When GaAl3PAs3 (Pm) is calculated with r2SCAN, the volume is 22.2 Å³/atom.
When $\mathrm{Rb_{Ba}}$ in tetragonal BaIr$_{2}$P$_{2}$ (#139) (1 out of 5) is calculated with optB88-vdW, the density of states within about 0.4 eV of the Fermi level is 0.421 states/eV per atom.
When a (100)-oriented surface of tetragonal Al$_{6}$CuPt$_{2}$ (#139) (4.2 Å thick film) is calculated with PBE, the surface energy is 1.32 J/m2.
We ran optB88-vdW on monoclinic lithium tetrachlorogallate (LiGaCl$_{4}$) (#12) and found that its calculated band gap is 3.04 eV.
We ran HSE06 on hexagonal Ca$_{4}$Sb$_{2}$Se (#187) and found that its calculated smallest direct gap is 1.837 eV.
We ran LAK on a (010)-oriented surface of orthorhombic Ag$_{2}$O$_{2}$Pd (#71) (9.1 Å thick film) and found that its work function is 4.98 eV.
We ran PBE on monoclinic Cr$_{2}$NiTe$_{4}$ (#12) and found that its shortest distance between two atoms is 2.684 Å.
We ran PBE on CsGaS$_{2}$-mC16 (#15) and found that its calculated band gap is 3.00 eV.
We ran r2SCAN on neutral $\mathrm{V_{Al}}$ (site 2 of 3) in monoclinic Al$_{3}$As$_{5}$Ga$_{2}$ (#8) (30-atom simulation cell) and found that its calculated widest gap near the Fermi level is 1.032 eV and its calculated gap between filled and empty levels is 0.000 eV.
When an ultrathin sheet of rhombohedral Sb$_{2}$SnTe$_{4}$ (#166) (2-layer stack) is calculated with HSE06, the electron affinity is 4.31 eV.
When tetragonal BaNb$_{2}$O$_{6}$Sr (#123) is calculated with SCAN, the density of states within about 0.4 eV of the Fermi level is 0.232 states/eV per atom.
When an ultrathin sheet of trigonal bismuth telluroiodide (BiTeI) (#156) (3-layer stack) is calculated with HSEsol, the calculated smallest direct gap is 1.372 eV. When bulk BiTeI (P-3m1) is measured, the band gap is 0.38 eV.
We ran PET-MAD-S 1.6 (machine-learned potential) on tetragonal BaCa$_{3}$Cl$_{4}$F$_{4}$ (#107) and found that its formation energy is -3.53 eV/atom.
We ran PBEsol on hexagonal antiperovskite Ba$_{3}$LiN and found that its density of states within about 0.4 eV of the Fermi level is 0.803 states/eV per atom.
When tetragonal Al$_{3}$Cu (#123) is calculated with PBE, the mean Fermi velocity is 11.13 10⁵ m/s.
When a (11$\bar{2}$0)-oriented surface of hexagonal PdSiTi$_{4}$ (#187) (6.7 Å thick film) is calculated with PBEsol, the calculated band gap is 0.00 eV.
We ran HSE06 on a (110)-oriented surface of cubic F$_{6}$NaRbTi (#216) (12.0 Å thick film) and found that its ionization potential is 9.98 eV.
We ran PBEsol+D3(BJ) on an ultrathin sheet of monoclinic I$_{4}$MgZn (#10) (2-layer stack) and found that its hole mass (harmonic mean over directions) is 0.496 m_e.
When K3CoF6 (Fm-3m) is calculated with MS2, the largest spin moment on one atom is 0.000 μB.
When a (11$\bar{2}$0)-oriented surface of trigonal C$_{2}$GePb$_{3}$ (#156) (8.0 Å thick film) is calculated with PBE, the surface energy is 0.46 J/m2.
We ran PBE on a (100)-oriented surface of beta-Sn-type indium antimonide (17.9 Å thick film) and found that its surface energy is 0.31 J/m2.
When tetragonal Mg$_{4}$OSb$_{2}$ (#139) is calculated with MACE-MPA-0 (machine-learned potential), the volume is 19.4 Å³/atom.
We ran PBE on W substituting for Ta in ZrTa2C3 (P-3m1) (1 in 8) and found that its density of states within about 0.4 eV of the Fermi level is 0.309 states/eV per atom.
When rhombohedral C$_{2}$CrTa (#166) is calculated with PBEsol, the lattice constant a is 3.073 Å, the lattice constant c is 14.31 Å, the density is 10.94 g/cm³, the mean distance to the nearest neighbour is 2.115 Å and the shortest distance between two atoms is 2.090 Å.